Calculated properties

* gaseous TiH3Cl, name: chlorotrihydridotitanium: ωB97M-V//ωB97X-D3(BJ) contribution of hydrogen 1s atomic orbitals to the molecular orbital that loses an electron on vertical ionization 58 %, contribution of titanium 3d atomic orbitals to the molecular orbital that loses an electron on vertical ionization 35 %, hole-orbital weight outside the occupied free-atom shells (vertical ionization) 4 %, r.m.s. radius of the orbital that loses an electron on vertical ionisation 1.6 Å
* gaseous ScH(OMe)2, name: hydridodimethoxoscandium: ωB97M-V//ωB97X-D3(BJ) contribution of hydrogen 1s atomic orbitals to the molecular orbital that loses an electron on vertical ionization 68 %, contribution of scandium 4s atomic orbitals to the molecular orbital that loses an electron on vertical ionization 12 %, contribution of scandium 3d atomic orbitals to the molecular orbital that loses an electron on vertical ionization 8 %, contribution of oxygen 2p atomic orbitals to the molecular orbital that loses an electron on vertical ionization 7 %, hole-orbital weight outside the occupied free-atom shells (vertical ionization) 5 %, r.m.s. radius of the orbital that loses an electron on vertical ionisation 1.5 Å
* gaseous V(O)H3, name: trihydridooxovanadium: ωB97M-V//ωB97X-D3(BJ) contribution of hydrogen 1s atomic orbitals to the molecular orbital that loses an electron on vertical ionization 58 %, contribution of vanadium 3d atomic orbitals to the molecular orbital that loses an electron on vertical ionization 37 %, r.m.s. radius of the orbital that loses an electron on vertical ionisation 1.4 Å